First-principles data

B6As (space group R-3m) by PBEsol (remark: without LO-TO splitting) → highest optical phonon frequency at Γ 1016 cm-1
wurtzite AlAs by HSE06@PBE → calculated E_gap 2.38 eV; vs experiment: AlAs (F-43m): band gap = 2.2 eV (298 K)